compound & space group & case & theory & isotropic part of the beryllium-9 hyperfine coupling tensor [MHz] & ⁹Be anisotropic hyperfine parameter b (A∥ = a + 2b) [MHz] & ⁹Be nuclear quadrupolar coupling constant C_Q [MHz] & ∫(ρ↑ − ρ↓) dV over the atom's Voronoi cell [electrons] \\
\hline
diamond (C) & - & beryllium–beryllium defect pair (Be_C–Be_C), charge 0, spin 1, about C3v symmetry, nucleus: Be with 3 C at 1.77 Å and 1 Be at 1.86 Å, part of the defect, 1.77 Å from the atom with the most spin & r²SCAN on HSE06 geometries & 8.85 & 0.97 & 0.48 & 0.116 \\
4H-SiC & - & germanium–beryllium defect pair (Ge_Si–Be_Si), 4H polytype, charge -1, spin 1/2, on the hexagonal site of Si and the hexagonal site of Si, about C1 symmetry, nucleus: Be with 3 C at 1.83 to 1.84 Å, part of the defect, 2.23 Å from the atom with the most spin & DD-PBE0 on HSE06 geometries & 2.05 & -1.36 & 1.56 & 0.052 \\
h-BN & P6₃/mmc, hexagonal & carbon–beryllium defect pair (C_N–Be_B), at the measured lattice, charge +1, spin 1/2, about Cs symmetry, nucleus: Be with 3 N at 1.67 to 1.88 Å and 1 C at 1.75 Å, part of the defect, 1.67 Å from the atom with the most spin & r²SCAN on HSE06 geometries & 4.30 & 0.37 & 0.37 & 0.025 \\